First-principles data

- SnInO4 (space group I-4m2), -3.6% biaxial strain in the (110) plane: WC density of states within about 0.2 eV of the Fermi level 1.116 states/eV per atom